{"formula": "GaTa4Te8", "sg": "#160", "xc": "HSE06", "calculated band gap E_g [eV]": 0.6}
{"formula": "Al4Ge3O24Sb4Si", "sg": "#35", "xc": "r2SCAN+rVV10", "calculated band gap E_g [eV]": 2.9}
{"formula": "O4Pb3", "sg": "#135", "experimental value": "band gap = 2.1 eV (diffuse reflectance spectroscopy)", "xc": "HSE06", "calculated band gap E_g [eV]": 2.1}
{"formula": "Na2O7Ti3", "sg": "#11", "experimental value": "optical gap = 3.7 eV (pristine, undoped, UV-vis diffuse reflectance)", "xc": "HSE06", "calculated band gap E_g [eV]": 4.9}
{"formula": "S12Te2W7", "sg": "#8", "xc": "HSE06", "calculated band gap E_g [eV]": 1.5}
{"formula": "NaO4SiY", "sg": "#62", "xc": "HSE06", "calculated band gap E_g [eV]": 6.1}
{"formula": "O2W", "sg": "#194", "xc": "HSE06+D3", "calculated band gap E_g [eV]": 1.7}
{"formula": "Ga2O4Pb", "sg": "#40", "xc": "HSE06", "calculated band gap E_g [eV]": 4.8}